First-principles data

RPBE on rescaled rev-vdW-DF2 geometries run on interstitial C impurity in the subsurface of Ru(10-15) (stepped), C areal density 1.0 nm⁻², energetically preferred site in the top 2.15 Å of the solid (remark: the same calculation in rev-vdW-DF2 missed its lab check on pure metals) finished: absorption energy (C taken from gaseous CH4 minus 2 H2, negative if exothermic) = 2.15 eV, energy relative to C on the surface = 0.77 eV
RPBE on rescaled rev-vdW-DF2 geometries run on interstitial oxygen just below the rhodium (100) surface, 1.7 O nm⁻², minimum-energy site for 2.15 Å ≤ depth ≤ 4.3 Å (remark: the same calculation in rev-vdW-DF2 missed its lab check on pure metals) finished: absorption energy (O taken from gaseous H2O minus H2, negative if exothermic) = 3.83 eV, energy relative to O on the surface = 3.17 eV
BEEF-vdW on rescaled rev-vdW-DF2 geometries run on interstitial carbon just below the tungsten (100) surface, 1.2 C nm⁻², minimum-energy site for 2.15 Å ≤ depth ≤ 4.3 Å (remark: the same calculation in rev-vdW-DF2 missed its lab check on pure metals) finished: absorption energy (C taken from gaseous CH4 minus 2 H2, negative if exothermic) = 2.80 eV, energy relative to C on the surface = 2.98 eV
BEEF-vdW on rescaled rev-vdW-DF2 geometries run on subsurface interstitial S under the N-terminated ε-TaN(10-11) surface, 1.2 S nm⁻², minimum-energy site for 2.15 Å ≤ depth ≤ 4.3 Å (remark: the same calculation in rev-vdW-DF2 missed its lab check on pure metals) finished: absorption energy (S taken from gaseous H2S minus H2, negative if exothermic) = 6.09 eV, energy relative to S on the surface = 9.03 eV